First-principles data

DFT-r2SCAN gives one extra Ni atom in amorphous SiC:H containing 42% H (q = +1, average of the lowest-energy sites of the cells) (remark: this method missed its lab check; the glass is a bond-switching model) a d_NN of Ni of 1.61 Å.